Simulation summary

With HSE06@PBE, we obtain for MgCdTe2 (R3m) a computed bandgap of 2.10 eV.

Calculations on NiAs-type nickel(II) telluride (P63/mmc) with vdW-DF-cx yield a computed bandgap of 0.00 eV.

Calculations on antifluorite lithium sulfide (Fm-3m) ((110) biaxial strain, ε∥ = +3.6%, ε⊥ = 0) with GW (G₀W₀@LDA) yield a computed bandgap of 5.06 eV.

Calculations on gamma-copper(I) iodide (F-43m) with HSE06 hybrid DFT yield a computed bandgap of 2.27 eV. Measurements on it find a band gap of 2.95 eV (sphalerite, 298 K, direct).

With DFT-LDA, we obtain for a 2D form of InSbSeTe2 (isotropic in-plane strain of +1%) a computed bandgap of 0.52 eV.

Calculations on In3GaSbBi3 (Pmm2) (+1% axial strain along [100] at fixed cross-section) with vdW-DF-C09 yield a computed bandgap of 0.00 eV.

With DFT (PBEsol), we obtain for LiNaS2 (P3m1) a computed bandgap of 1.09 eV.

Calculations on wurtzite MgTe (P63mc) (+1.5% biaxial strain in the (10-10) plane) with GW (G₀W₀@PBEsol) yield a computed bandgap of 3.35 eV. In the lab, unstrained MgTe (β, wurtzite, P63mc) shows a band gap of 3.49 eV (direct).

With DFT (PBEsol), we obtain for Ti2CN (R-3m) a computed bandgap of 0.00 eV.

Calculations on wurtzite indium antimonide (P63mc) ((11-20) biaxial strain, ε∥ = +3.6%, ε⊥ = 0) with rSCAN yield a computed bandgap of 0.00 eV. When unstrained InSb (sphalerite, F-43m) is measured, the band gap is 0.17 eV (300 K, direct).

Calculations on Co6MoTa (P4/mmm) ((001) in-plane biaxial strain of +4.5%) with DFT (PBE) yield a computed bandgap of 0.00 eV.

Calculations on V2SiN2S2 (P-6m2) ((0001) in-plane biaxial strain of -2.4%) with r2SCAN+rVV10 yield a computed bandgap of 0.00 eV.

Calculations on PtSSe (P3m1) (-2% uniaxial deformation along [1-100]) with optB88-vdW yield a computed bandgap of 0.00 eV.

Calculations on InSc6GaN8 (C2/m) with DFT (PBEsol) yield a computed bandgap of 0.55 eV.

With DFT-LDA, we obtain for a 2D form of CdI2 (cadmium iodide) (isotropic in-plane strain of +1.5%) a computed bandgap of 2.39 eV.

With HSE06@PBE, we obtain for Sn2GeSiO8 (I-4) ((110) in-plane biaxial strain of -0.8%) a computed bandgap of 3.45 eV.